Computed values

We ran DFT (LDA) on Ti3V2S2Se8 (P3m1) (remark: doubtful: it includes the strain energy of another functional's geometry) and found that its heat of formation is -1.03 eV/atom.

When NbTaLi₂O₆ (R3, No. 146) (ordered R3 structure with 77% unlike-atom pairs) is calculated with DFT (PBEsol), the volume per atom is 10.7 Å3/atom.

When Al₃N₂P (P3m1, No. 156) is calculated with DFT (PBEsol), the heat of formation is -0.92 eV/atom.

We ran PBE+D3(BJ) on TiVSSe₃ (Pm, No. 6) and found that its density of electronic states g(E) within roughly 0.2 eV on either side of the Fermi level is 0.523 states/eV per atom, its DOS spin polarization near E_F is 42.77 % and its largest single-site spin moment (m_max) is 0.910 μB.